Q: What does r²SCAN+rVV10 give for a (10$\bar{1}$3) slab of molybdenum diselenide (P31m, #157) (remark: perhaps lowered by a distortion)?
A: The specific surface energy is 0.37 J/m².